Q: What does r2SCAN+rVV10 with HSE06 band edges give for P6/mmm ThNi2(0001) on P21/m V2O5(001) (remark: this method failed a lab check: a barrier's change between two metals on one substrate)?
A: The Schottky barrier to the conduction band is 0.10 eV and the Schottky barrier to the valence band is 2.73 eV.

Task: estimate the r2SCAN with HSE06 band edges result for PdTe on ZnSe(001) (remark: this method failed its lab check).
Answer: Schottky barrier to the conduction band 1.68 eV and Schottky barrier to the valence band 0.61 eV

Q: What does r2SCAN with HSE06 band edges give for ErSi in contact with Ga2AsSb (110) (remark: this method failed a lab check: a barrier's change between two contacts on one III–V crystal; this method failed a lab check: a barrier's change between two nitrides or other such compounds on Si or Ge; 4f levels left out)?
A: The Schottky barrier to the conduction band is -0.04 eV and the Schottky barrier to the valence band is 0.45 eV.

Task: estimate the r2SCAN meta-GGA result for Ga in place of Si at the interface of NiSi(101) on Si(111) (1.95×10¹⁴ per cm²) (remark: an idealized interface; this method failed its lab check).
Answer: electron barrier height 0.50 eV and Schottky barrier height for holes 0.28 eV

Task: estimate the r2SCAN+rVV10 with HSE06 band edges result for the quartz-type GeO2 (0001)/Cu (001) interface.
Answer: Schottky barrier to the conduction band 0.25 eV

Task: estimate the r2SCAN+rVV10 with HSE06 band edges result for a cubic Mo3Ga (110) contact to orthorhombic PbZrO3 (100) (remark: this method failed a lab check: a barrier's change between two metals on one substrate).
Answer: Schottky barrier to the conduction band 1.35 eV and Schottky barrier to the valence band 2.18 eV

Task: estimate the r2SCAN+rVV10 with HSE06 band edges result for a hexagonal Be (0001) contact to trigonal Te (10-10) (remark: this method failed a lab check: a barrier's change between two metals on one substrate).
Answer: Schottky barrier to the conduction band 0.44 eV and Schottky barrier to the valence band -0.03 eV

Task: estimate the r2SCAN with HSE06 band edges result for PdZn on Cd2SeTe(001) (remark: this method failed its lab check).
Answer: Schottky barrier to the conduction band -0.08 eV and Schottky barrier to the valence band 1.18 eV

Q: What does r2SCAN with hybrid band edges give for the a-TiO1.71N0.19/SiGe3 interface (remark: a learned potential made the glass; this method failed its lab check)?
A: The CBO (insulator − the semiconductor) is 0.588 eV and the VBO (semiconductor − the insulator) is 2.506 eV.

Q: What does r2SCAN with hybrid band edges give for the a-Al0.6Sr0.4O1.3/GaN interface (remark: a learned potential made the glass; this method failed a lab check: barrier for electrons)?
A: The CBO (insulator − the semiconductor) is 2.005 eV.

Task: estimate the r2SCAN+rVV10 with HSE06 band edges result for Al(001) on ZnF2(110) (rutile structure).
Answer: Schottky barrier to the conduction band 0.79 eV

Task: estimate the r2SCAN+rVV10 with HSE06 band edges result for Ni(001) on Ta2O5(110) (B-type pentoxide structure).
Answer: Schottky barrier to the conduction band 1.88 eV

Q: What does r2SCAN with hybrid band edges give for amorphous Nd2O3 on InP (remark: a learned potential made the glass; this method failed its lab check; 4f levels left out)?
A: The CBO (insulator − the semiconductor) is 2.23 eV and the VBO (semiconductor − the insulator) is 1.393 eV.

Task: estimate the HSE06 hybrid DFT result for (212)-oriented NiSi contact on (001)-oriented silicon, with germanium substituted for silicon at the interface (1.69×10¹⁴ per cm²) (remark: an idealized interface; the same calculation in r2SCAN failed its lab check).
Answer: electron barrier height 0.74 eV and Schottky barrier height for holes 0.41 eV

Task: estimate the r2SCAN with HSE06 band edges result for ErAs in contact with AlAs (001) (remark: this method failed a lab check: a barrier's change between two contacts on one III–V crystal; this method failed a lab check: a barrier's change between two nitrides or other such compounds on Si or Ge; 4f levels left out).
Answer: Schottky barrier to the conduction band 1.45 eV and Schottky barrier to the valence band 0.54 eV

Task: estimate the r2SCAN+rVV10 with HSE06 band edges result for a cubic VN (100) contact to TiO2 (110) (P4_2/mnm) (remark: this method failed a lab check: a barrier's change between two metals on one substrate).
Answer: Schottky barrier to the conduction band 0.44 eV and Schottky barrier to the valence band 2.94 eV

Q: What does r2SCAN with HSE06 band edges give for TiPt8 in contact with CdTe (001) (remark: this method failed its lab check)?
A: The Schottky barrier to the conduction band is 0.58 eV and the Schottky barrier to the valence band is 0.66 eV.

Task: estimate the r2SCAN with HSE06 band edges result for Y5Si3 in contact with Si (001), with interfacial Zn (remark: this method failed its lab check).
Answer: Schottky barrier to the conduction band 0.18 eV and Schottky barrier to the valence band 0.94 eV

Q: What does r2SCAN with HSE06 band edges give for YSe in contact with 6H-SiC (000-1) (remark: this method failed its lab check)?
A: The Schottky barrier to the conduction band is 2.45 eV and the Schottky barrier to the valence band is 0.45 eV.

Task: estimate the r2SCAN with HSE06 band edges result for ScNi2 on SiGe(001) (remark: this method failed its lab check).
Answer: Schottky barrier to the conduction band 0.30 eV and Schottky barrier to the valence band 0.73 eV

Task: estimate the r2SCAN with HSE06 band edges result for Ir2P in contact with ZnO (10-10) (remark: this method failed its lab check).
Answer: Schottky barrier to the conduction band 0.20 eV and Schottky barrier to the valence band 2.30 eV

Task: estimate the r2SCAN with HSE06 band edges result for LaSi2 in contact with AlN (0001) (remark: this method failed its lab check).
Answer: Schottky barrier to the conduction band 1.90 eV and Schottky barrier to the valence band 3.71 eV

Task: estimate the r2SCAN with HSE06 band edges result for Sc3In in contact with N-terminated diamond (110) (remark: this method failed its lab check).
Answer: Schottky barrier to the conduction band 2.27 eV and Schottky barrier to the valence band 3.02 eV

Q: What does r2SCAN with hybrid band edges give for amorphous Zr0.7Ti0.3O1.71N0.19 on 4H-SiC (remark: a learned potential made the glass; this method failed a lab check: barrier for electrons)?
A: The CBO (insulator − the semiconductor) is -0.181 eV.